Simulation summary

Q: What does LAK on r²SCAN geometries give for an O atom (bonded to 3 In and 1 Zn; 3.64 Å from the defect) at interstitial H (charge -1; as H on metal; nearest metals In at 1.8 Å, In at 2.2 Å, In at 2.8 Å, Ga at 3.6 Å and In at 3.6 Å) in In-Ga-Zn oxide (amorphous, 3:1:1 metal atomic ratio) (remark: such values missed their lab check; a learned potential made the glass; the structure isn't a minimum in HSE06; usually not the lowest form at this charge; includes a lasting rearrangement of the glass)?
A: The nuclear quadrupole coupling constant C_Q of ¹⁷O is 3.53 MHz.

Q: What does LAK on r²SCAN geometries give for an O atom (bonded to 3 In and 1 Zn; 2.66 Å from the defect) at an O vacancy with one H 4.4 Å away (charge +1; as H on metal; the missing O was bonded to 2 Ga and 1 Zn; the metals nearest to the vacant site are Ga at 1.8 Å, Ga at 2.0 Å, Zn at 2.7 Å, Zn at 2.9 Å and Zn at 3.2 Å) in a-InGaZnO4 obtained at a quenching rate of 3 K ps⁻¹ (remark: such values missed their lab check; a learned potential made the glass)?
A: The nuclear quadrupole coupling constant C_Q of ¹⁷O is -1.38 MHz.

Q: What does HSE06 on r²SCAN geometries give for an O atom (bonded to 3 In; 2.67 Å from the defect) at interstitial H (charge -1; as H on metal; nearest metals In at 1.9 Å, In at 2.1 Å, In at 2.9 Å, In at 3.3 Å and In at 3.4 Å) in am-In2O3 (remark: such values missed their lab check; a learned potential made the glass; usually not the lowest form at this charge)?
A: The nuclear quadrupole coupling constant C_Q of ¹⁷O is 4.71 MHz.

Q: What does r2SCAN meta-GGA give for an O atom (bonded to 1 In and 2 Ga at 1.84 to 2.18 Å) in amorphous In-Ga-O with In:Ga = 2:1 (defect-free, melt-quenched sample 8) (remark: such values missed their lab check; a learned potential made the glass)?
A: The nuclear quadrupole coupling constant C_Q of ¹⁷O is -3.84 MHz and the asymmetry η_Q of the quadrupole coupling tensor is 0.87.

Task: estimate the HSE06 on r²SCAN geometries result for an O atom (bonded to 2 Ga and 1 Zn; 2.73 Å from the defect) at interstitial H (charge +1; as a hydroxyl; nearest metals Zn at 2.4 Å, Ga at 2.4 Å, Zn at 2.4 Å, Ga at 2.6 Å and Zn at 3.0 Å) in amorphous Ga-Zn-O with Ga:Zn = 1:1 (remark: such values missed their lab check; a learned potential made the glass; the sign means little, as η is near 1).
Answer: nuclear quadrupole coupling constant C_Q of ¹⁷O 5.12 MHz

Task: estimate the r2SCAN meta-GGA result for an O atom (bonded to 2 In and 1 Ga; 3.79 Å from the defect) at an O vacancy holding one H (charge -1; as H on metal; the missing O was bonded to 2 In, 1 Ga and 1 Zn; nearest metals Ga at 1.9 Å, Zn at 2.1 Å, In at 2.2 Å, In at 2.4 Å and In at 3.6 Å) in In-Ga-Zn oxide (amorphous, 3:2:1 metal atomic ratio) (remark: such values missed their lab check; a learned potential made the glass; it may ionize in a larger cell; metals trap two of the electrons, and in HSE06 such forms are almost never as stable as charge +1).
Answer: nuclear quadrupole coupling constant C_Q of ¹⁷O 4.31 MHz and asymmetry η_Q of the quadrupole coupling tensor 0.66

Q: What does r2SCAN meta-GGA give for an O atom (bonded to 4 Zn at 1.89 to 2.05 Å) in In-Ga-Zn oxide (amorphous, 1:3:6 metal atomic ratio) (defect-free, melt-quenched sample 7) (remark: such values missed their lab check; a learned potential made the glass)?
A: The nuclear quadrupole coupling constant C_Q of ¹⁷O is -1.95 MHz and the asymmetry η_Q of the quadrupole coupling tensor is 0.69.

Q: What does r2SCAN meta-GGA give for an O atom (bonded to 4 Zn; 3.05 Å from the defect) at an O vacancy (charge 0; the missing O was bonded to 4 Zn; nearest metals Zn at 1.6 Å, Zn at 1.8 Å, Zn at 1.8 Å, Zn at 2.2 Å and Zn at 2.7 Å) in amorphous In-Zn-O with In:Zn = 1:5 (remark: such values missed their lab check; a learned potential made the glass; it may ionize in a larger cell; the sign means little, as η is near 1)?
A: The nuclear quadrupole coupling constant C_Q of ¹⁷O is 2.50 MHz and the asymmetry η_Q of the quadrupole coupling tensor is 0.94.

Task: estimate the LAK on r²SCAN geometries result for an O atom (bonded to 2 In and 2 Ga; 3.99 Å from the defect) at an O vacancy (charge 0; the missing O was bonded to 3 Ga; nearest metals Ga at 1.9 Å, Ga at 2.2 Å, Ga at 2.4 Å, Ga at 2.6 Å and Ga at 3.9 Å) in amorphous In-Ga-O with In:Ga = 1:5 (remark: such values missed their lab check; a learned potential made the glass).
Answer: nuclear quadrupole coupling constant C_Q of ¹⁷O 1.86 MHz

Q: What does HSE06 on r²SCAN geometries give for an O atom (bonded to 4 In at 2.06 to 2.34 Å) in amorphous In-Zn-O with In:Zn = 2:1 (defect-free, melt-quenched sample 7) (remark: such values missed their lab check; a learned potential made the glass; the sign means little, as η is near 1)?
A: The nuclear quadrupole coupling constant C_Q of ¹⁷O is -2.35 MHz.

Q: What does HSE06 on r²SCAN geometries give for an O atom (bonded to 4 In; 2.89 Å from the defect) at interstitial H (charge -1; as a hydroxyl; nearest metals Zn at 2.4 Å, Zn at 2.4 Å, In at 2.6 Å, In at 2.7 Å and Ga at 3.1 Å) in In-Ga-Zn oxide (amorphous, 5:1:6 metal atomic ratio) (remark: such values missed their lab check; a learned potential made the glass; it may ionize in a larger cell; metals trap two of the electrons, and in HSE06 such forms are almost never as stable as charge +1)?
A: The nuclear quadrupole coupling constant C_Q of ¹⁷O is 2.75 MHz.

Q: What does r2SCAN meta-GGA give for an O atom (bonded to 3 Ga; 3.91 Å from the defect) at interstitial H (charge +1; as a hydroxyl; nearest metals Ga at 2.4 Å, Ga at 2.5 Å, Ga at 2.5 Å, Zn at 3.0 Å and Ga at 3.1 Å) in amorphous Ga-Zn-O with Ga:Zn = 5:1 (remark: such values missed their lab check; a learned potential made the glass)?
A: The nuclear quadrupole coupling constant C_Q of ¹⁷O is 4.35 MHz and the asymmetry η_Q of the quadrupole coupling tensor is 0.89.